wurtzite ZnO (P63mc), Ir on Zn's site | DD-RSH-CAM (remark: spin-orbit coupling matters here, and is left out; less sure for a partly filled d or f shell; the host's gap may be too wide) | Ec − ε(+/2+) 1.60 eV | Ec − ε(0/+) 0.82 eV
rhombohedral molybdenum disulphide, Cr(i) | HSE06 (remark: a lower state may be missing; a less sure level; may be too deep; less sure for a partly filled d or f shell; this method missed its lab check) | Ec − ε(0/+) 0.04 eV
interstitial O in a-InGaZnO4 at a reduced density of 4.75 g/cm³, averaged over sites | r2SCAN (remark: a learned potential made the glass; not checked against measurements, and a related check on crystals missed; the RPA puts such levels lower in energy) | Ec − ε(2−/0) 1.01 eV
fluorine substituting for oxygen in amorphous indium gallium zinc oxide (In:Ga:Zn = 5:1:3), first coordination shell of the O site before defect formation: Zn 1.99 Å, In 2.08 Å, Zn 2.12 Å, In 2.19 Å | HSE06 (relaxed in HSE06) (remark: a learned potential made the glass; not checked against measurements; one site in one model; one of its charges may have a lower form; may include the glass's own relaxation) | Ec − ε(−/+) -0.82 eV